Compound	Functional	Remark	Result
P2(ads) → 2 P(ads) on Ir(211)	harmonic transition-state theory on rev-vdW-DF2	this method missed its lab check on barriers; a pose with a barely broken bond is lower	log10 of the forward rate constant in s⁻¹ (200 °C) 12.4; log10 of the forward rate constant in s⁻¹ (300 °C) 12.5; log10 of the forward rate constant in s⁻¹ (400 °C) 12.5
the reaction CH3C(CH2)CH2* + O* → CH3C(CH)CH2* + OH* on Mo(321)	harmonic transition-state theory on RPBE//rev-vdW-DF2	-	log10 of the forward rate constant in s⁻¹ (200 °C, per site at unit coverages) -3.8; log10 of the forward rate constant in s⁻¹ (300 °C, per site at unit coverages) -1.0; log10 of the forward rate constant in s⁻¹ (400 °C, per site at unit coverages) 1.0; log10 of the backward rate constant in s⁻¹ (300 °C, per site at unit coverages) 2.8
H loss from cyclo[C(CH<sub>2</sub>CH<sub>3</sub>)(O)CCCHCH]* to the surface, giving cyclo[C(CH<sub>2</sub>CH<sub>3</sub>)(O)CCCCH]* + H*, on Ru(10-15)	harmonic transition-state theory on r²SCAN+rVV10//rev-vdW-DF2	the same calculation in rev-vdW-DF2 missed its lab check on barriers	log10 of the forward rate constant in s⁻¹ (200 °C) 6.6; log10 of the forward rate constant in s⁻¹ (300 °C) 7.8; log10 of the forward rate constant in s⁻¹ (400 °C) 8.6; log10 of the backward rate constant in s⁻¹ (300 °C, per site at unit coverages) 6.3
reaction Rh(C2H4)2(Cp)* → Rh(cyclo[CCHCHCHCH])(C2H4)2* + H* on Rh(211)	harmonic transition-state theory on r²SCAN+rVV10//rev-vdW-DF2	the same calculation in rev-vdW-DF2 missed its lab check on barriers; the barrier may be far too high, as the path may not begin at the reactant's lowest pose; only an estimate, as no saddle converged; the slab's lower magnetic state isn't used	log10 of the forward rate constant in s⁻¹ (200 °C) 10.6; log10 of the forward rate constant in s⁻¹ (300 °C) 11.2; log10 of the forward rate constant in s⁻¹ (400 °C) 11.6; log10 of the backward rate constant in s⁻¹ (300 °C, per site at unit coverages) -4.2; log10 of the reaction probability per collision from the gas (300 °C) 0.0